{"formula": "Hg4Te3Se", "sg": "P-43m", "case": "Sb substituting for Se, 1 in 4", "xc": "rSCAN", "remark": "doubtful: it includes the strain energy of another functional's geometry", "energy of substitution [eV]": 0.89}
{"formula": "HfZrSi2O8", "sg": "I-4m2", "case": "Nb substituting for Hf, 1 in 4", "xc": "SevenNet-0 (machine-learned potential)", "energy of substitution [eV]": 3.58}
{"formula": "Ti₂WSi₆", "sg": "#21", "case": "Mg_Ti center, 1 in 8", "xc": "PET-OMAD-S (machine-learned potential)", "energy of substitution [eV]": 3.07}
{"formula": "Al₂BAs₃", "sg": "#156", "case": "Si_As center (next to 1 B), 1 in 12", "xc": "GGA-PBE", "energy of substitution [eV]": 1.35}
{"formula": "Pb₃S₂Se", "sg": "#164", "case": "Sb_S center, 1 in 8", "xc": "PET-MAD-S 1.6 (machine-learned potential)", "energy of substitution [eV]": 1.85}
{"formula": "Li4Mg3Cd", "sg": "R-3m", "case": "Zn substituting for Mg (8-fold site), 1 in 12", "xc": "GGA-PBEsol", "remark": "doubtful: it includes the strain energy of another functional's geometry", "energy of substitution [eV]": 0.09}
{"formula": "InAl₂Sb₃", "sg": "#1", "case": "Mg_Al center (site 2 of 4), 1 in 8", "xc": "GGA-PBE", "energy of substitution [eV]": 0.18}
{"formula": "YSc2InN4", "sg": "I-4m2", "case": "Zr substituting for Sc (site 2 of 2), 1 in 8", "xc": "MACE-MPA-0 (machine-learned potential)", "energy of substitution [eV]": 0.05}
{"formula": "TaNbC₂", "sg": "#156", "case": "Sc_Ta center, 1 in 9", "xc": "revPBE", "remark": "doubtful: it includes the strain energy of another functional's geometry", "energy of substitution [eV]": 0.73}
{"formula": "In3PSb2", "sg": "P3m1", "case": "Te substituting for Sb (site 1 of 2), 1 in 8", "xc": "GGA-PBEsol", "energy of substitution [eV]": -0.09}
{"formula": "GaSb", "sg": "#160", "case": "Zn_Ga center, under -1.5% of biaxial strain in the (111) plane, 1 in 16", "xc": "PET-OMat-S (machine-learned potential)", "energy of substitution [eV]": 0.16}
{"formula": "W", "sg": "Im-3m", "case": "Hf substituting for W, 1 in 32", "xc": "MACE-MPA-0 (machine-learned potential)", "energy of substitution [eV]": -0.09}
{"formula": "Ge3Si3N8", "sg": "C2", "case": "Al substituting for Ge (site 1 of 2), 1 in 6", "xc": "WC", "remark": "doubtful: it includes the strain energy of another functional's geometry", "energy of substitution [eV]": -1.22}
{"formula": "zinc-blende GaN", "sg": "#216", "case": "Hg_Ga center, 1 in 16", "xc": "GGA-PBE", "energy of substitution [eV]": 4.94}
{"formula": "CuAu-ordered CuInS₂", "sg": "#115", "case": "Ni_Cu center, 1 in 8", "xc": "r2SCAN+rVV10", "remark": "doubtful: it includes the strain energy of another functional's geometry", "energy of substitution [eV]": 0.66}
{"formula": "trigonal Cs₃Sb₂Cl₉", "sg": "#150", "case": "Pb_Sb center, 1 in 4", "xc": "GGA-PBE", "remark": "doubtful: it includes the strain energy of another functional's geometry", "energy of substitution [eV]": 0.29}
{"formula": "VCoSi", "sg": "#119", "case": "Ta_V center, under -1% of biaxial strain in the (001) plane (on the ordered crystal's own axes), 1 in 8", "xc": "PET-OMAD-S (machine-learned potential)", "energy of substitution [eV]": 0.04}
{"formula": "LiCl", "sg": "#166", "case": "Pb_Li center, under +1% of biaxial strain in the (111) plane, 1 in 16", "xc": "GGA-PBEsol", "energy of substitution [eV]": 5.18}
{"formula": "TiC", "sg": "#194", "case": "N_C center, 1 in 16", "xc": "GGA-PBE", "remark": "doubtful", "energy of substitution [eV]": -2.44}
{"formula": "In2GaAlP4", "sg": "P3m1", "case": "Ge substituting for Al, 1 in 4", "xc": "r²SCAN", "remark": "doubtful: it includes the strain energy of another functional's geometry", "energy of substitution [eV]": 2.04}
{"formula": "Ti₈C₅", "sg": "#166", "case": "Hf_Ti center (3-fold site), 1 in 16", "xc": "DFT-LDA", "remark": "doubtful: it includes the strain energy of another functional's geometry", "energy of substitution [eV]": 0.16}
{"formula": "TiNbRu2", "sg": "P4/mmm", "case": "Co substituting for Ru, 1 in 16", "xc": "MACE-MPA-0 (machine-learned potential)", "energy of substitution [eV]": 0.52}
{"formula": "In₂NAs", "sg": "#160", "case": "O_N center, under -2% of biaxial strain in the (0001) plane (on the ordered crystal's own axes), 1 in 7", "xc": "GGA-PBEsol", "energy of substitution [eV]": -2.15}
{"formula": "GaAl₄Sb₅", "sg": "#8", "case": "Te_Sb center (next to 4 Al), 1 in 15", "xc": "GGA-PBE", "remark": "doubtful: it includes the strain energy of another functional's geometry", "energy of substitution [eV]": 0.45}
{"formula": "TaN", "sg": "#189", "case": "B_N center, 1 in 18", "xc": "MACE-MPA-0 (machine-learned potential)", "energy of substitution [eV]": 2.20}
{"formula": "Ca₃PI₃", "sg": "#214", "case": "Se_I center, 1 in 12", "xc": "MACE-MPA-0 (machine-learned potential)", "energy of substitution [eV]": 0.36}
{"formula": "MoVSe₄", "sg": "#187", "case": "Bi_Mo center, 1 in 4", "xc": "DFT-LDA", "remark": "doubtful: it includes the strain energy of another functional's geometry", "energy of substitution [eV]": 5.32}
{"formula": "TaAsCl", "sg": "#187", "case": "Se_Cl center, 1 in 8", "xc": "DFT-LDA", "remark": "doubtful: it includes the strain energy of another functional's geometry", "energy of substitution [eV]": 0.26}
{"formula": "Cd2SnS2Se", "sg": "I4mm", "case": "Ag substituting for Sn, 1 in 5", "xc": "r²SCAN", "energy of substitution [eV]": 0.08}
{"formula": "MgZnO₂", "sg": "#115", "case": "Sn_Zn center, 1 in 8", "xc": "SevenNet-0+D3(BJ) (machine-learned potential)", "energy of substitution [eV]": 1.44}
{"formula": "WMoO₆", "sg": "#129", "case": "Nb_Mo center, 1 in 4", "xc": "GGA-PBE", "energy of substitution [eV]": -0.83}
{"formula": "Cu₂Al₃", "sg": "#139", "case": "Cd_Al center (next to 8 Al and 4 Cu), 1 in 15", "xc": "DFT-LDA", "remark": "doubtful: it includes the strain energy of another functional's geometry", "energy of substitution [eV]": 0.59}